Calculated properties

NbNi4Ag [No. 216] by PBEsol → mass density 9.844 g/cm^3, mean distance to the closest neighbouring atom 2.485 angstrom, lattice parameter a 6.649 angstrom, average distance between Ni and its 6 nearest neighbours 2.351 angstrom
Ni5Al3 [No. 65], point defect Pd_Ni (next to 6 Al and 6 Ni), 1 in 20 by PBEsol → density of electronic states g(E) within roughly 0.4 eV on either side of the Fermi level 0.446 states/eV per atom
MgLa3Zn4 [No. 166] by MS1 → density of electronic states g(E) within roughly 0.2 eV on either side of the Fermi level 0.757 states/eV per atom
hexagonal close-packed Ba, (0001) face, 3.6 Å film by r²SCAN+D3(BJ) → density of electronic states g(E) within roughly 0.2 eV on either side of the Fermi level 4.726 states/eV per atom
Y2CoAl [No. 123], point defect Si_Al, 1 in 8 by r2SCAN → density of electronic states g(E) within roughly 0.4 eV on either side of the Fermi level 0.457 states/eV per atom, degree of spin polarisation around EF 18.18 %, net spin magnetisation per cell 6.747 μB, largest atomic spin magnetic moment 1.583 μB
Ta4W3Ir [Pmmm] by r²SCAN-L → density of electronic states g(E) within roughly 0.4 eV on either side of the Fermi level 0.522 states/eV per atom
BeAgVO4 [No. 82] by PBEsol+DMFT → max. long-lived d moment (PM state) 0.000 μB, largest instantaneous d-electron local moment 1.473 μB
HfNbTa6C4 [Cm] by PET-OMAD-S (machine-learned potential) → ΔEf -0.65 eV/atom
AgCu4 [I4/mmm] by PET-OMAD-S (machine-learned potential) → V/N 12.4 A^3/atom
Sc2Co3Cu3Au [No. 8] by PBEsol (remark: doubtful: the cell and its end members may not have kept one structure) → mixing enthalpy with respect to Fmmm Sc2Co3Cu4 and Fmmm Sc2Co3Au4 -17.47 meV atom⁻¹
Pt4NaNi11 [No. 40], far pair by r2SCAN → shortest Na–Na distance 4.537 angstrom
double perovskite Ca2FeReO6, (0 1 0) face, 11.1 Å film by r2SCAN (remark: doubtful) → magnetization M 0.11 Bohr magnetons per atom